Calculated properties

NaCu2UBr8 (space group #2) was studied in r2SCAN+U shifted to the HSE06 gap, where its refractive index at 589 nm (at 45° from c) equals 1.28, its refractive index at 589 nm (at 25° from b) equals 1.82 and its refractive index at 589 nm (nearly perpendicular to the bc plane) equals 1.81. Within r2SCAN+rVV10 shifted to the HSE06 gap, Tl2TaBr4Cl2 (space group C2/m) is found to have a refractive index at 589 nm (at 8° from c) of 2.10, a refractive index at 589 nm (nearly perpendicular to the bc plane) of 2.27 and a refractive index at 589 nm (along b) of 2.35. Pa$_{3}$SiN$_{6}$ (space group Cmc2$_{1}$, orthorhombic) was studied in r2SCAN shifted to the HSE06 gap, where its refractive index at 589 nm (along a) equals 2.85, its refractive index at 589 nm (along b) equals 2.71 and its refractive index at 589 nm (along c) equals 2.66. Within r2SCAN+U shifted to the HSE06 gap, GaVMoO6 (space group P42nm) is found to have a refractive index at 589 nm (across c) of 2.87 and a refractive index at 589 nm (along c) of 2.92. Within r2SCAN shifted to the HSE06 gap, CoCrS$_{3}$ (space group P2$_{1}$/m, monoclinic) is found to have a refractive index at 589 nm (at 13° from c) of 4.01, a refractive index at 589 nm (at 26° from a) of 4.78 and a refractive index at 589 nm (along b) of 4.99. Within r2SCAN shifted to the HSE06 gap+SOC, TlCaI$_{3}$ (space group Cmcm, orthorhombic) is found to have a refractive index at 589 nm (along a) of 2.28, a refractive index at 589 nm (along b) of 2.27 and a refractive index at 589 nm (along c) of 2.25. Within r2SCAN+rVV10 shifted to the HSE06 gap, CsEu$_{2}$Cl$_{5}$ (space group I4/mcm, tetragonal) is found to have a refractive index at 589 nm (across c) of 1.81 and a refractive index at 589 nm (along c) of 1.74. Within r2SCAN+rVV10 shifted to the HSE06 gap, Rb$_{3}$ICl$_{2}$ (space group P$\bar{3}$m1, trigonal) is found to have a refractive index at 589 nm (across c) of 1.64 and a refractive index at 589 nm (along c) of 1.65. Within r2SCAN+U shifted to the HSE06 gap, MnGa$_{2}$O$_{4}$ (space group Imma, orthorhombic) is found to have a refractive index at 589 nm (along a) of 2.01, a refractive index at 589 nm (along b) of 2.03 and a refractive index at 589 nm (along c) of 2.03. Within r2SCAN shifted to the HSE06 gap, Cs$_{2}$RbFe(CN)$_{6}$ (space group P2$_{1}$/c, monoclinic) is found to have a refractive index at 589 nm (along b) of 1.58, a refractive index at 589 nm (at 14° from c) of 1.59 and a refractive index at 589 nm (at 20° from a) of 1.60. Within r2SCAN shifted to the HSE06 gap, RbC$_{3}$O$_{3}$N$_{7}$ (space group Pca2$_{1}$, orthorhombic) is found to have a refractive index at 589 nm (along a) of 1.80, a refractive index at 589 nm (along b) of 1.85 and a refractive index at 589 nm (along c) of 1.70. RbGa$_{3}$P$_{6}$O$_{20}$ (space group C222$_{1}$, orthorhombic) was studied in r2SCAN shifted to the HSE06 gap, where its refractive index at 589 nm (along a) equals 1.59, its refractive index at 589 nm (along b) equals 1.58 and its refractive index at 589 nm (along c) equals 1.58. W$_{2}$MoTe$_{6}$ (space group P$\bar{6}$m2, hexagonal) was studied in r2SCAN+rVV10 shifted to the HSE06 gap, where its refractive index at 589 nm (across c) equals 4.85 and its refractive index at 589 nm (along c) equals 3.68. NbO(PO4) (space group P4/n) was studied in r2SCAN shifted to the HSE06 gap, where its refractive index at 589 nm (across c) equals 1.93 and its refractive index at 589 nm (along c) equals 2.03. Within r2SCAN shifted to the HSE06 gap, LiRhTiO$_{4}$ (space group Imma, orthorhombic) is found to have a refractive index at 589 nm (along a) of 2.38, a refractive index at 589 nm (along b) of 2.47 and a refractive index at 589 nm (along c) of 2.44. EuAlF$_{5}$ (space group Immm, orthorhombic) was studied in r2SCAN shifted to the HSE06 gap, where its refractive index at 589 nm (along a) equals 1.47, its refractive index at 589 nm (along b) equals 1.43 and its refractive index at 589 nm (along c) equals 1.43. Fe$_{3}$Br$_{8}$ (space group C2/m, monoclinic) was studied in r2SCAN+U+rVV10 shifted to the HSE06 gap, where its refractive index at 589 nm (along b) equals 2.05, its refractive index at 589 nm (at 3° from c) equals 2.25 and its refractive index at 589 nm (nearly perpendicular to the bc plane) equals 2.33. Within r2SCAN+rVV10 shifted to the HSE06 gap, C2H9B3Cl2N4 (space group P-1) is found to have a refractive index at 589 nm (at 45° from b) of 1.63, a refractive index at 589 nm (at 43° from a) of 1.64 and a refractive index at 589 nm (at 19° from c) of 1.70. Within r2SCAN+rVV10 shifted to the HSE06 gap, Sr$_{3}$O$_{2}$I$_{2}$ (space group C2/m, monoclinic) is found to have a refractive index at 589 nm (perpendicular to the bc plane) of 1.91, a refractive index at 589 nm (along b) of 1.96 and a refractive index at 589 nm (along c) of 1.99. Tl3Sr2UTe6 (space group #12) was studied in r2SCAN+rVV10 shifted to the HSE06 gap, where its refractive index at 589 nm (at 4° from a) equals 2.87, its refractive index at 589 nm (along b) equals 2.88 and its refractive index at 589 nm (nearly perpendicular to the ab plane) equals 3.22. K$_{2}$SrZn$_{2}$H$_{8}$ (space group R$\bar{3}$m, rhombohedral) was studied in r2SCAN shifted to the HSE06 gap, where its refractive index at 589 nm (across c) equals 1.90 and its refractive index at 589 nm (along c) equals 1.85. Within r2SCAN+rVV10 shifted to the HSE06 gap, K2TbDySe4 (space group P2/m) is found to have a refractive index at 589 nm (perpendicular to the ab plane) of 2.32, a refractive index at 589 nm (along b) of 2.49 and a refractive index at 589 nm (along a) of 2.49. FeScIn$_{2}$O$_{6}$ (space group R3, rhombohedral) was studied in r2SCAN+U shifted to the HSE06 gap, where its refractive index at 589 nm (across c) equals 2.14 and its refractive index at 589 nm (along c) equals 2.08. Within r2SCAN+U shifted to the HSE06 gap, K$_{2}$NiZr$_{2}$F$_{12}$·6H$_{2}$O (space group P2$_{1}$/c, monoclinic) is found to have a refractive index at 589 nm (at 47° from c) of 1.47, a refractive index at 589 nm (along b) of 1.48 and a refractive index at 589 nm (at 24° from a) of 1.49.